First-principles data

r²SCAN predicts that Nb2VMn in Fm-3m has a lowest optical phonon frequency at Γ (imaginary shown as negative) of 221.8 cm⁻¹.
SCAN+rVV10 gives AlPbP in P3m1 a cell volume per atom of 25.4 Å³/atom.
MGGAC predicts that WC-type tantalum carbide in P-6m2 (shear strain of +1.12% between the [11-20] and [1-100] directions) has a D(E) averaged from about 0.2 eV below to about 0.2 eV above EF of 0.793 states/eV per atom and an average Fermi velocity of 3.722 10⁵ m/s.
HSE predicts that HfNb2TaC4 in P3m1 has a D(E) averaged from about 0.2 eV below to about 0.2 eV above EF of 0.405 states/eV per atom.
DD-r²SCANH predicts that ordered SrZn0.5Cd0.5OSe in Cm (lattice parameters set to Sr2ZnCdO2Te2 values) has a calculated band-gap energy of 3.17 eV.
r²SCAN gives Si3GeC6 in Cm (+0.75% biaxial strain in the (100) plane) a lowest optical phonon frequency at Γ (imaginary shown as negative) of 168.6 cm⁻¹.
LDA gives Na2PdH6 in Fm-3m a directionally averaged hole effective mass (harmonic mean) of 0.934 m0.
LDA gives GaIn2Sc6S3 in C2/m (remark: doubtful: it includes the strain energy of another functional's geometry) an E_mix (ref. Sc2InS and Sc2GaS, both R-3m) of 16.36 meV per atom.
HSE predicts that CdLaSi2 in P-3m1 has a calculated band-gap energy of 0.00 eV.
r²SCAN gives Y2C3N6 in C2/m ((001) plane strained biaxially by -1.2%) a cell volume per atom of 12.5 Å³/atom.
r²SCAN predicts that rock-salt indium monoselenide in Fm-3m has a cell volume per atom of 25.2 Å³/atom.
MS-PBEl predicts that ZrIn3 in I4/mmm (+2.4% biaxial strain in the (001) plane, other dimensions held) has a D(E) averaged from about 0.2 eV below to about 0.2 eV above EF of 0.399 states/eV per atom, an average Fermi velocity of 5.954 10⁵ m/s, an E_strained − E_unstrained of 16.16 meV per atom and a half-trace of the in-plane stress tensor (compression negative) of 4.601 GPa.